First-principles data

| Crystal | Space group | Case | Functional | Result |
|---|---|---|---|---|
| BaCo2(PO4)2 | #148 | (01-12) surface, terminated by O over Co | r2SCAN+U | local magnetic moment of the topmost Co atoms 2.51 μ_B |
| CsCuUSe3 | #63 | (010) surface, terminated by Cs over 2 Se | r2SCAN+rVV10 | local magnetic moment of the topmost U atoms 2.00 μ_B |
| RbVO(PO4) | P212121 | (100) surface, ending in O over 2 O | r2SCAN+U | local magnetic moment of the topmost V atoms 0.69 μ_B |
| Gd3RuO7 | #63 | (001) surface, terminated by half a layer of O over half a layer of GdRu, half a layer of O and Gd2O3 | r²SCAN | local magnetic moment of the topmost Gd atoms 6.82 μ_B; local magnetic moment of the topmost Ru atoms 1.44 μ_B |
| MgAlCrO4 | Imma | (001) surface, ending in half a plane of Al2O4 over Mg | r2SCAN+U | local magnetic moment of the topmost Cr atoms 2.40 μ_B |
| Co8Pt3 | #12 | (010) surface, terminated by Co8Pt3 over Co8Pt3 | r²SCAN | local magnetic moment of the topmost Co atoms 2.13 μ_B; local magnetic moment of the topmost Pt atoms 0.38 μ_B |
| Ta4FeP | #124 | (001) surface, terminated by half a layer of FeP over 4 Ta | r²SCAN | local magnetic moment of the topmost Fe atoms 2.57 μ_B |
| U(P2S6)2 | #88 | (100) surface, terminated by PS over S | r2SCAN+rVV10 | local magnetic moment of the topmost U atoms 1.89 μ_B |